When a (110) slab of half-Heusler ZrIrAs (17.2 Å film) is calculated with DFT-r2SCAN, the avg. NN distance rNN is 2.603 Å, the separation of the film's two opposite outermost atomic planes is 15.22 Å and the separation of the closest pair of atoms is 2.478 Å. We ran DFT-r2SCAN on the O_{N} defect in Ti₂N (space group No. 164) (1 in 9) and found that its energy of substitution is -1.74 eV. We ran DFT-PBEsol on the (10-11) surface of Co2ZnSn4 (space group R-3m) (10.8 Å film) and found that its vacuum work function is 4.39 eV. We ran r²SCAN+SOC on the Au_{Ag} defect in AgCuZnGeTe₄ (space group No. 82) (1 in 4) and found that its density of states within about 0.4 eV of the Fermi energy is 0.139 states/eV per atom.